Compound & System & Method & Remark & Result \\
\hline
the reaction Rh(CH2CHCH2)(CO)2* → Rh(CH2CHCH)(CO)2* + H* on Al/Rh-terminated RhAl(110) precovered with 7.9 H per nm² & 1.01 nm² cell & rev-vdW-DF2 & this method missed its lab check on clean surfaces' barriers & activation energy from the adsorbed reactant 1.76 eV; E$_{a}$,app (from the gas-phase reactant) -0.47 eV; E$_{TS}$(covered) − E$_{TS}$(clean), both relative to the gas phase 1.40 eV \\
shorted metal-ferroelectric-metal structure of Pca2_1 Hf$_{0.5}$Zr$_{0.5}$O$_{2}$(001) with Pt(110) as top and bottom electrodes & thickness = 8 cation planes, ordered alloy configuration, misfit strain applied to the fcc Pt electrodes, abrupt interfaces and a single domain assumed, polarization w.r.t. nonpolar cubic fluorite & TASK on r2SCAN+rVV10 geometries & the same calculation in r2SCAN+rVV10 missed its lab check; the electrode is strained by up to 5.7%; an electrode reconstructed; includes any change in the interface's bonding & electron barrier change ΔΦ$_{n}$ upon polarization switching (away from the electrode minus toward it) -0.86 eV \\